Task: estimate the r²SCAN with HSE06's shift result for melt-quenched amorphous Si$_{9}$H (ρ = 2.199 g/cm³) (remark: a learned potential made the glass; this method failed a lab check: refractive index).
Answer: optical constant n at 633 nm 4.131

Task: estimate the r²SCAN+D3 result for melt-quenched amorphous Ge–Se (19 at.% Ge and 81 at.% Se) (remark: a learned potential made the glass).
Answer: formation energy -0.0813 eV per atom

Task: estimate the r²SCAN result for amorphous Sn65In35 oxide (remark: a learned potential made the glass).
Answer: DC dielectric constant 15.7

Q: What does r²SCAN with HSE06's shift give for amorphous Al77La23 oxynitride with 24% N (remark: a learned potential made the glass)?
A: The optical constant n at 633 nm is 1.895.

Task: estimate the r²SCAN result for melt-quenched amorphous Ge–Se–S (14 at.% Ge, 58 at.% Se and 28 at.% S) (remark: a learned potential made the glass).
Answer: DC dielectric constant 6.59

Task: estimate the r²SCAN+rVV10 result for amorphous Hf68Y32 oxynitride with 10% N (remark: a learned potential made the glass).
Answer: density (d) 8.244 g/cm^3, elastic modulus 148 GPa, average number of nearest neighbors per cation 6.30, average bond length d$_{avg}$ 2.179 Å and formation energy -3.57 eV per atom

Task: estimate the r²SCAN+rVV10 result for melt-quenched amorphous SnInGaZnO$_{x}$ (Sn:In:Ga:Zn = 44:29:14:13) (remark: a learned potential made the glass).
Answer: density (d) 6.460 g/cm^3, elastic modulus 115 GPa, average number of nearest neighbors per cation 5.58, average bond length d$_{avg}$ 2.074 Å and formation energy -1.78 eV per atom

Q: What does r²SCAN give for melt-quenched amorphous Hf-La-O-N (cation ratio Hf:La = 70:30, N/(N+O) = 0.5) (remark: a learned potential made the glass)?
A: The DC dielectric constant is 25.1.

Q: What does r²SCAN with HSE06's shift give for melt-quenched amorphous In-Sn-Ga-O (cation ratio In:Sn:Ga = 53:34:13) (remark: a learned potential made the glass)?
A: The optical constant n at 633 nm is 2.081.

Q: What does r²SCAN+rVV10 give for melt-quenched amorphous Ge–As–Se–S (50 at.% Ge, 17 at.% As, 24 at.% Se and 9 at.% S) (remark: a learned potential made the glass)?
A: The density (d) is 4.633 g/cm^3, the elastic modulus is 38.5 GPa, the mean coordination number is 3.20, the average bond length d$_{avg}$ is 2.455 Å and the formation energy is -0.0342 eV per atom.

Task: estimate the r²SCAN result for a-Fe–Co–B (49 at.% Fe, 23 at.% Co and 28 at.% B) (remark: a learned potential made the glass).
Answer: density (d) 7.483 g/cm^3, mean coordination number 12.0, average bond length d$_{avg}$ 2.406 Å and formation energy -0.0260 eV per atom

Q: What does r²SCAN with HSE06's shift give for melt-quenched amorphous Ge–S (44 at.% Ge and 56 at.% S) (remark: a learned potential made the glass; this method failed a lab check: Tauc gap, between like materials)?
A: The computed Tauc gap energy E$_{T}$ is 1.39 eV.

Task: estimate the r²SCAN result for melt-quenched amorphous SiMgBO$_{x}$ (Si:Mg:B = 63:30:7) (remark: a learned potential made the glass).
Answer: DC dielectric constant 5.70

Task: estimate the r²SCAN+rVV10 result for melt-quenched amorphous As–Te–Se (26 at.% As, 40 at.% Te and 34 at.% Se) (remark: a learned potential made the glass).
Answer: density (d) 5.029 g/cm^3, elastic modulus 16.8 GPa, mean coordination number 2.34, average bond length d$_{avg}$ 2.583 Å and formation energy 0.0513 eV per atom

Q: What does r²SCAN with HSE06's shift give for melt-quenched amorphous hafnium aluminum silicon oxide (Al/(Hf+Al+Si) = 0.07, Si/(Hf+Al+Si) = 0.05) (remark: a learned potential made the glass)?
A: The computed Tauc gap energy E$_{T}$ is 5.63 eV and the optical constant n at 633 nm is 2.033.

Q: What does r²SCAN+rVV10 give for melt-quenched amorphous SiAlYO$_{x}$ (Si:Al:Y = 36:35:29) (remark: a learned potential made the glass)?
A: The density (d) is 3.538 g/cm^3, the elastic modulus is 106 GPa, the average number of nearest neighbors per cation is 4.92, the average bond length d$_{avg}$ is 1.962 Å and the formation energy is -3.32 eV per atom.

Q: What does r²SCAN+rVV10 give for melt-quenched amorphous In-Sn-Zn-O (cation ratio In:Sn:Zn = 76:14:10) (remark: a learned potential made the glass)?
A: The density (d) is 6.734 g/cm^3, the elastic modulus is 109 GPa, the average number of nearest neighbors per cation is 5.55, the average bond length d$_{avg}$ is 2.136 Å and the formation energy is -1.76 eV per atom.

Task: estimate the r²SCAN+rVV10 result for melt-quenched amorphous SnZnZrWO$_{x}$ (Sn:Zn:Zr:W = 52:25:13:10) (remark: a learned potential made the glass).
Answer: density (d) 6.236 g/cm^3, elastic modulus 116 GPa, average number of nearest neighbors per cation 5.50, average bond length d$_{avg}$ 2.037 Å and formation energy -2.03 eV per atom

Q: What does r²SCAN with HSE06's shift give for amorphous Si66Zr22Al12 oxynitride with 66% N (remark: a learned potential made the glass)?
A: The computed Tauc gap energy E$_{T}$ is 3.56 eV and the optical constant n at 633 nm is 2.093.

Task: estimate the r²SCAN with HSE06's shift result for melt-quenched amorphous As–Te–Se–S (17 at.% As, 42 at.% Te, 21 at.% Se and 20 at.% S) (remark: a learned potential made the glass).
Answer: optical constant n at 1550 nm 4.031

Task: estimate the r²SCAN with HSE06's shift result for melt-quenched amorphous Ge–As–Se (34 at.% Ge, 15 at.% As and 51 at.% Se) (remark: a learned potential made the glass).
Answer: optical constant n at 1550 nm 3.008

Task: estimate the r²SCAN result for melt-quenched amorphous SiCaTiO$_{x}$ (Si:Ca:Ti = 62:29:9) (remark: a learned potential made the glass).
Answer: DC dielectric constant 8.23

Task: estimate the r²SCAN+D3 result for melt-quenched amorphous Sb–Te–S (23 at.% Sb, 16.2 at.% Te and 60.8 at.% S) (remark: a learned potential made the glass).
Answer: formation energy -0.0592 eV per atom

Q: What does r²SCAN with HSE06's shift give for melt-quenched amorphous Ge–Te–Se (30 at.% Ge, 53 at.% Te and 17 at.% Se) (remark: a learned potential made the glass)?
A: The optical constant n at 1550 nm is 3.801.

Q: What does r²SCAN with HSE06's shift give for melt-quenched amorphous BKSiO$_{x}$ (B:K:Si = 66:18:16) (remark: a learned potential made the glass)?
A: The computed Tauc gap energy E$_{T}$ is 7.19 eV and the optical constant n at 633 nm is 1.496.

Q: What does r²SCAN give for melt-quenched amorphous Ge–S (17 at.% Ge and 83 at.% S) (remark: a learned potential made the glass)?
A: The DC dielectric constant is 5.22.

Task: estimate the r²SCAN+rVV10 result for melt-quenched amorphous Zr-Si-O-N (cation ratio Zr:Si = 93:7, N/(N+O) = 0.29) (remark: a learned potential made the glass).
Answer: density (d) 5.370 g/cm^3, elastic modulus 135 GPa, average number of nearest neighbors per cation 5.99, average bond length d$_{avg}$ 2.129 Å and formation energy -2.99 eV per atom

Q: What does r²SCAN with HSE06's shift give for melt-quenched amorphous InZnWO$_{x}$ (In:Zn:W = 53:36:11) (remark: a learned potential made the glass)?
A: The computed Tauc gap energy E$_{T}$ is 2.77 eV and the optical constant n at 633 nm is 2.113.

Task: estimate the r²SCAN result for melt-quenched amorphous Si-B-O-N (cation ratio Si:B = 71:29, N/(N+O) = 0.61) (remark: a learned potential made the glass).
Answer: DC dielectric constant 5.94

Q: What does r²SCAN give for amorphous Hf50Si39Al11 oxide (remark: a learned potential made the glass)?
A: The DC dielectric constant is 10.1.

Q: What does r²SCAN give for amorphous Co75P25 (remark: a learned potential made the glass)?
A: The density (d) is 7.927 g/cm^3, the mean coordination number is 11.8, the average bond length d$_{avg}$ is 2.464 Å and the formation energy is -0.163 eV per atom.

Q: What does r²SCAN+rVV10 give for melt-quenched amorphous SiAlBNaO$_{x}$ (Si:Al:B:Na = 39:31:20:10) (remark: a learned potential made the glass)?
A: The density (d) is 2.314 g/cm^3, the elastic modulus is 57.4 GPa, the average number of nearest neighbors per cation is 4.01, the average bond length d$_{avg}$ is 1.747 Å and the formation energy is -2.90 eV per atom.